Within PET-OMat-S+D3(BJ) (machine-learned potential), In4Ga2TeSe5 (space group Cm, no. 8) is found to have an E_f of -0.45 eV per atom.
Within PW91, BeGeAs2 (space group R3m, no. 160) is found to have an average DOS within approximately ±0.2 eV of the Fermi level of 0.050 states/eV per atom.
Within DFT-LDA, the (010) face of In2AlPAs2 (space group Cm, no. 8) (8.2 Å film) is found to have a surface energy σ of 0.75 J m-2.
Within TPSS, neutral V_Sb in InGa2P2Sb (space group P3m1, no. 156) (24-atom cell, from the pure elements) (remark: doubtful: it includes the strain energy of another functional's geometry) is found to have a formation enthalpy of -0.16 eV.
Within DFT (PBEsol), neutral N_i in anti-rutile dititanium nitride (24-atom cell, Ti-rich) (remark: doubtful: it includes the strain energy of another functional's geometry) is found to have a formation enthalpy of 2.58 eV.
A sheet of Ge2C3 (space group R3m) (1 layer) was studied in DFT-LDA, where its average DOS within approximately ±0.2 eV of the Fermi level equals 0.124 states/eV per atom.
CoNiGeSi (space group Pmm2, no. 25) was studied in r2SCAN meta-GGA, where its atomic volume equals 11.9 Å³/atom.
Sb_Sn in ordered Si0.5Ge0.25Sn0.25 (space group P-4m2, no. 115) (under +0.75% of biaxial strain in the (001) plane, 1 in 8) was studied in DFT-LDA (remark: doubtful: it includes the strain energy of another functional's geometry), where its substitution energy equals 0.54 eV.
Within PBE+D3(BJ), LaYGeI2 (space group R3m, no. 160) is found to have an atomic volume of 34.0 Å³/atom.
Zn_Co in Heusler TiCo2Sn (1 in 16) was studied in SCAN (remark: doubtful: it includes the strain energy of another functional's geometry), where its substitution energy equals 1.35 eV.
Within DFT (PBEsol), ordered Mg0.25Hg0.25Zn0.5S (space group P3m1, no. 156) is found to have an E_f of -0.77 eV per atom.
Within r2SCAN meta-GGA, the (11-20) surface of CoCuSn2 (space group P-3m1) (4.0 Å film) (remark: doubtful) is found to have an average DOS within approximately ±0.2 eV of the Fermi level of 0.892 states/eV per atom.